Computed values

Compound & Case & Functional & Remark & Tilt angle of the tails relative to the surface normal [degrees] \\
\hline
bare m-ZrO$_{2}$($\bar{1}$11) surface & ordered monolayer of the thiol C7H8S (R-SH → RS* + H*, R = benzyl, H* on a surface anion), 2.25 molecules per square nanometre, with 1 in the computational cell & rev-vdW-DF2 & this kind of calculation missed its lab check; such tilts were far too large & 72 \\
(111)-oriented germanium passivated with one hydrogen atom on each topmost atom & ordered monolayer of the alkene C14H28 (Ge-H* + R-CH=CH2 → Ge-CH2CH2R*, R = dodecyl), 3.61 molecules per square nanometre, with 1 in the computational cell & rev-vdW-DF2 & this kind of calculation missed its lab check; such tilts were far too large & 51 \\